Simulation summary

compound, system, theory, remark, "E_c − E(+2/0), lowest-energy site for each charge state [eV]"
V_O defect in amorphous InGaZnO4 generated with a cooling rate of 3 K/ps, 168-atom model no. 7, DFT (r2SCAN), a learned potential made the glass; not checked against measurements; the RPA puts such levels lower in energy, -0.03